When the splitting of Ta(C2H4)I4* into TaI4* and C2H4* on the Al3Ta(110) surface with aluminum as the outermost layer is calculated with r²SCAN+rVV10//rev-vdW-DF2 (remark: the same calculation in rev-vdW-DF2 missed its lab check), the activation barrier from the adsorbed reactant is 0.41 eV.
We ran HSE06-D3(BJ)//r²SCAN+rVV10 on the etch step (*O)3SiF + HCOOH(g) → (*O)2SiF(OCHO) + *OH (HCOOH breaking the Si-O back bond) on amorphous SiO2 with 4.1 OH per nm² (at the Si that starts bonded to F at 1.59, O at 1.60, O at 1.61 and O at 1.63 Å, whose 1.63 Å bond breaks, 1.45 nm² cell) (remark: not checked against measurements; one patch of a glass that a learned potential made; one site of one small amorphous model; the reference surface relaxed to a lower form; the surface is metastable, as it has a lower form) and found that its adsorption energy before reaction (negative if bound) is -0.82 eV, its reaction energy (from the separated reactants to the product) is -0.85 eV and its reaction energy (from the separated reactants to the product, at the best site found) is -1.13 eV.
We ran HSE06 on vacancy-mediated F diffusion on the O sublattice in monoclinic HfO2 (P2_1/c, no. 14) (path: the lowest for long-range travel within one plane, charge +1) (remark: a rival form or path lies close; not checked against measurements) and found that its migration volume (positive if pressure raises the barrier) is -0.7 Å³, its slope of the migration barrier with tensile biaxial strain in the (001) plane is 8 meV/% and its slope of the migration barrier with tensile strain under uniaxial stress along [100] is -15 meV/%.
When P on B's site in BN (F-43m) (charge +2) is calculated with r2SCAN, the on-site force constant of P (in any direction) is 56.7 eV/Å².
When tricarbonyl(trimethylenemethane)ruthenium adsorbed on a full inhibitor layer of 3-hexyne (bound by hexyne + H* → C6H11*; 3.0 per nm²) on hydroxylated m-ZrO2(-111) with 4.5 bridging OH/nm² (slab cell with a surface area of 1.33 nm²) is calculated with r²SCAN+rVV10, the shortest distance from the molecule's O to an inhibitor's H is 2.44 Å, the height of the precursor's Ru above the undisturbed layer's top heavy atom is 2.4 Å and the net Bader charge of the adsorbed molecule is -0.01 e.
We ran RPBE//rev-vdW-DF2 on the reaction TiHCpCl2* + H* → TiCpCl2* + H2* on Al-terminated Al3Ti(110) (remark: this method puts whole depositions too far uphill) and found that its reaction energy (each species adsorbed separately) is 0.07 eV.
When interstitial Sn in TiAlN2 (I41/amd) (an ordered alloy) is calculated with RPBE on r²SCAN geometries (remark: not checked against measurements; a lower, disordered structure isn't counted; it pushes an atom of Al off its site), the solution energy (against bulk Sn) is 13.58 eV.
We ran DD-RSH-CAM on Er on Ga's site in zinc-blende GaAs (F-43m) (remark: this charge state isn't settled) and found that its distance from the Er atom to its nearest neighbour, As (charge +1) is 2.69 Å and its displacement of the Er atom from the lattice site (charge +1) is 0.57 Å.
When interstitial H near the interface of amorphous SiO2 on amorphous InGaZnO4 (model 2) (0.2 Å inside a-InGaZnO4 from interface 1, coordinated by 1 O (q = +1) or by 1 In and 1 Zn (q = -1), E_F = E_V of a-InGaZnO4, H2 molecule reference) is calculated with HSE06 (remark: one site in one model; includes a wider rearrangement of the stack; not checked against measurements), the formation energy (charge +1) is -3.30 eV.
When a Ru atom (bonded to 10 C) of gaseous (benzene)(1,3-cyclohexadiene)ruthenium (Ru(C6H6)(chd)) (isolated molecule) is calculated with PBEsol ΔSCF on r²SCAN+rVV10 geometries (remark: its lab check passed, but lacked some of these elements; its calibration, in a metal, may not carry over; less sure for a transition metal in a compound), the core-level Ru 3d5/2 binding energy (from the vacuum level, calibrated to one measured line) is 285.33 eV.
We ran PBE0-D3(BJ)//ωB97X-D3(BJ) on the reaction GaH(NH2)2(g) → GaH(NH2)(g) + NH2(g) (remark: not checked against measurements) and found that its bond dissociation energy at 0 K is 3.75 eV.
When the tin–lanthanum neutral-atom pair in isolation (lowest-lying state found, rV(r)/(Z_1Z_2) in atomic units) is calculated with scalar-relativistic r²SCAN (remark: not checked against measurements), the screening function (0.8 Å apart) is 0.0148, the screening function (0.9 Å apart) is 0.0105, the screening function (1 Å apart) is 0.00750 and the screening function (1.1 Å apart) is 0.00543.
We ran r2SCAN on the edge-type threading dislocation in AlN (P6_3mc, no. 186) (Burgers vector 1/3⟨11-20⟩, line along [0001], glide plane (1-100), core structure: 4 ring, dipole array with cores 18 Å apart) (remark: not checked against measurements; microscopy shows another core structure) and found that its smallest bond angle (at the core) is 71 degrees and its largest bond angle (at the core) is 149 degrees.
When an O atom (bonded to 2 In, 1 Ga and 1 Zn; 3.64 Å from the defect) at interstitial H (charge -1; as a hydroxyl; nearest metals In at 2.5 Å, In at 2.7 Å, Zn at 2.8 Å, In at 2.8 Å and In at 3.1 Å) in low-density amorphous InGaZnO4 (5.24 g/cm³) is calculated with LAK on r²SCAN geometries (remark: such values missed their lab check; a learned potential made the glass; metals trap two of the electrons, and in HSE06 such forms are almost never as stable as charge +1; includes a lasting rearrangement of the glass), the quadrupole coupling C_Q of ¹⁷O is 5.38 MHz.
When an O atom (bonded to 2 In, 1 Ga and 1 Zn; 2.74 Å from the defect) at interstitial H (charge +1; as a hydroxyl; nearest metals In at 2.5 Å, Zn at 2.5 Å, Zn at 2.5 Å, Ga at 2.9 Å and In at 3.2 Å) in a-In–Ga–Zn–O with cation ratio In:Ga:Zn = 1:1:2 is calculated with r2SCAN (remark: not checked against measurements; a learned potential made the glass; without the cell's charged background, about 0.2 eV higher per unit of positive charge; with the core hole its sign may differ), the initial-state O 1s binding-energy shift (relative to its element's mean in the defect-free film) is 0.13 eV and the initial-state O 1s binding-energy shift (relative to the same atom without the defect) is -0.13 eV.
When a vacancy of Ga in β-Ga2O3 (C2/m) (on the Ga site with 4 O neighbours at a mean 1.84 Å, net spin 1 μB at charge -2 and 0 μB at charge -3, in a metastable form at charge -2) is calculated with HSE06 (remark: one charge is never the lowest (negative U); the carrier changes its orbital on the way; the host also self-traps holes; such barriers missed their lab check, and real ones can be far lower), the Marcus capture barrier (hole capture at charge -3) is 0.09 eV.
We ran a collision-limit estimate on r²SCAN-D4//PBE0-D3(BJ) on the gas-phase reaction IrCl(PF3)2 → IrCl(PF3) + PF3 (remark: not checked against measurements; spin-orbit coupling is treated only roughly) and found that its log10 of an upper bound on the high-pressure rate constant in s⁻¹ (200 °C) is -11.4, its log10 of an upper bound on the high-pressure rate constant in s⁻¹ (300 °C) is -5.9 and its log10 of an upper bound on the high-pressure rate constant in s⁻¹ (400 °C) is -2.1.
We ran PBE0-D3(BJ)//ωB97X-D3(BJ) on the gas-phase dissociative ionization e⁻ + BCl(OiPr) → B(OiPr)⁺ + Cl + 2 e⁻ (remark: not checked against measurements) and found that its thermochemical threshold energy at 0 K is 11.82 eV.
We ran PBEsol + Boltzmann transport with a constant mean free path on Li5Ni3N3 (P-62m, no. 189) (at the r2SCAN equilibrium geometry) (remark: the same calculation in r2SCAN missed its lab check; so anisotropic that a polycrystal's value can lie far from the mean; numerically unsure, as it hardly conducts in one direction) and found that its apparent carrier density from the size of the mean Hall coefficient at 295 K is 1.09 ×10²² cm⁻³.
We ran r2SCAN on a Zn atom (bonded to 4 O; 2.81 Å from the defect) at interstitial H (charge -1; as a hydroxyl; nearest metals Zn at 2.4 Å, Zn at 2.6 Å, In at 2.7 Å, In at 2.7 Å and Zn at 2.8 Å) in a-In–Ga–Zn–O with cation ratio In:Ga:Zn = 2:1:3 (remark: not checked against measurements; a learned potential made the glass; it may ionize in a larger cell; metals trap two of the electrons, and in HSE06 such forms are almost never as stable as charge +1; includes a lasting rearrangement of the glass; without the cell's charged background, about 0.2 eV higher per unit of positive charge; with the core hole its sign may differ) and found that its initial-state Zn 1s binding-energy shift (relative to its element's mean in the defect-free film) is 0.01 eV and its initial-state Zn 1s binding-energy shift (relative to the same atom without the defect) is -0.19 eV.
We ran binary-encounter-Bethe (BEB) theory on Hartree-Fock orbitals with an ωB97M-V threshold on gaseous C2F3Cl (name: chlorotrifluoroethylene) (remark: not checked against measurements) and found that its total electron-impact ionization cross section at 70 eV is 8.11 Å², its total electron-impact ionization cross section at 100 eV is 8.48 Å², its total electron-impact ionization cross section at 200 eV is 7.46 Å², its total electron-impact ionization cross section at 500 eV is 4.77 Å² and its total electron-impact ionization cross section at 1000 eV is 3.00 Å².
When gaseous Hf(NMe2)3(OH) (name: tris(dimethylamido)(hydroxo)hafnium) is calculated with ωB97M-V//ωB97X-D3(BJ), the N 2p share of the orbital emptied by vertical ionization is 69 %, the H 1s share of the orbital emptied by vertical ionization is 18 %, the Hf 5d share of the orbital emptied by vertical ionization is 7 % and the root-mean-square radius of the orbital emptied by vertical ionization is 1.6 Å.
We ran r2SCAN on slip on (001) with slip vector [010] in TiSi (Pnma, no. 62) (cut between planes with d = 1.28 Å, axes chosen so that a > c > b) and found that its slip vector length is 3.631 Å.
When gaseous TaCl4(dmp)⁺ (doublet, cation of: tetrachloro(3-dimethylaminopropyl)tantalum) is calculated with ωB97X-D3(BJ) (remark: the ion is at best metastable), the C-Ta-N angle is 75 degrees, the smallest Cl-Ta-Cl angle is 91 degrees, the largest Cl-Ta-Cl angle is 156 degrees, the smallest Cl-Ta-N angle is 83 degrees and the largest Cl-Ta-N angle is 162 degrees.